Computed values

HSE12s+SOC run on K5AuCl4 (C2/m), (010) surface, 8.9 Å film finished: electron affinity χ = 1.39 eV